Ti-N bond-breaking reaction in wet etching of an oxidized titanium nitride surface (modeled as the cluster Ti(OH)₃-NH₂) by aqueous HCl, microsolvated by 3 additional H2O, c(preassociated etchant) = 1 mol/L, entering ligand first adds to the metal center / r2SCAN-D4/SMD//B3LYP-D4 (remark: this method missed its lab check; the change with temperature is unreliable; a lower path may exist; the metal has fewer neighbors than in many solids, so may react far more easily than its film; the metal may hold too few waters; ωB97M-V's barriers on metals are below measured ones) / lg(k/s⁻¹) per bond from Eyring theory at 80 °C and c(preassociated etchant) = 1 mol/L -3.1
the aqueous cleavage of the Si-O bond of Si(OSiH3)2(CH3)-OSiH3 (a cluster model of a low-k organosilicate) by HO2⁻ (keeping its O-O bond), 3 further explicit waters, etchant at 1 mol/L, associative path / ωB97M-V/C-PCM//B3LYP-D4 (remark: this method missed its lab check; the change with temperature is unreliable) / log10(k_Eyring/s⁻¹) per bond at 80 °C with 1 mol/L etchant 3.6
the aqueous cleavage of the Si-O bond of Si(OSi(OH)3)(OH)2-OSi(OH)3 (a cluster model of SiO2) by HF2⁻, 3 further explicit waters, etchant at 1 mol/L, associative path / ωB97M-V/C-PCM//B3LYP-D4 (remark: this method missed its lab check; the change with temperature is unreliable) / log10(k_Eyring/s⁻¹) per bond at 80 °C with 1 mol/L etchant 6.0
the aqueous cleavage of the Ge-Si bond of Ge(OSiH3)3-SiH3 (a cluster model of SiGe under its native oxide) by F⁻, 3 further explicit waters, etchant at 1 mol/L, associative path / PBE0-D3(BJ)/SMD//B3LYP-D4 (remark: this method missed its lab check; the change with temperature is unreliable; B3LYP-D4 and ωB97M-V disagree, so the saddle may be misplaced; ωB97M-V's barriers for Ge and SiGe are far above those from measured etch rates) / log10(k_Eyring/s⁻¹) per bond at 80 °C with 1 mol/L etchant -13.4
aqueous-phase reaction of F⁻ with Si(SiH₃)₂F-SiH₃ (Si cluster model) that breaks the Si-Si bond, plus 3 explicit H2O, etchant conc. 1 M, proceeding associatively / DLPNO-CCSD(T)/CBS//B3LYP-D4 plus ωB97M-V/SMD solvation (remark: this method missed its lab check; the change with temperature is unreliable) / log10(k_Eyring/s⁻¹) per bond at 80 °C with 1 mol/L etchant -1.4
the aqueous cleavage of the Si-H bond of Si(OSiH3)2(SiH3)-H (a cluster model of silicon's native oxide) by HF, 3 further explicit waters, etchant at 1 mol/L, associative path / PBE0-D3(BJ)/SMD//B3LYP-D4 (remark: this method missed its lab check; the change with temperature is unreliable) / log10(k_Eyring/s⁻¹) per bond at 80 °C with 1 mol/L etchant 0.5
Si–N bond scission by N(CH₃)₄⁺/OH⁻ in water for the Si(NH₂)₃-NH₂ cluster model of silicon nitride, reactants plus 3 explicit H2O, preformed etchant complex conc. 1 M, associative mechanism / PBE0-D3(BJ)/SMD//B3LYP-D4 (remark: this method missed its lab check; the change with temperature is unreliable; ωB97M-V's Si-N barriers are far below those from measured etch rates) / lg(k/s⁻¹) per bond from Eyring theory at 80 °C and c(preassociated etchant) = 1 mol/L 1.3
In-N bond breaking by H₃PO₄(aq) in InN modeled as an In(OH)₂(H₂O)-NHIn(OH)₂(H₂O) cluster, with 3 extra explicit water molecules and 1 M etchant, route where the new group first attaches to the metal / ωB97M-V/C-PCM//B3LYP-D4 (remark: this method missed its lab check; the change with temperature is unreliable; the metal has fewer neighbors than in many solids, so may react far more easily than its film; the metal may hold too few waters; ωB97M-V's barriers on metals are below measured ones; forms with a further bridge, which can be much lower, were left out) / log10(k_Eyring/s⁻¹) per bond at 80 °C with 1 mol/L etchant 0.5 / log10(k_Eyring/s⁻¹) per bond at 160 °C with 1 mol/L etchant 2.7